We ran PBE on Ba2CuO2Te [P4/mmm] (+1% uniaxial strain along [001]) and found that its mean ε_trans is -0.148 %.
When SrCaCu2Sb2 [P-3m1] (+2% uniaxial strain along [0001]) is calculated with PBE, the mean ε_trans is -0.317 %.